Crystal  Symmetry  Case  measured  Method  Result
chalcopyrite CuInTe2  -  (1 1 0) facet, 8.7 Å thick layer  -  RPBE  IP 4.72 eV
ordered Sc0.75In0.25N  I4/mmm, tetragonal  (1 0 0) facet, 6.8 Å thick layer  -  HSE03  electron affinity (EA) 2.30 eV
Ga4B2P5Sb  P3m1, trigonal  mercury at the gallium position (site 2 of 4), on 1 of 16 sublattice sites  -  GGA-PBE  lattice parameter a 3.743 Å; cell parameter along the c axis 18.87 Å; mean dopant–neighbour distance over the 4 closest atoms 2.453 Å; volume change per atom 1.035 %
corundum-type In2O3  R-3c  (0001) surface, 7.3 Å film  In2O3 (Ia-3): electron affinity 4.45 eV  HSE  electron affinity (EA) 4.68 eV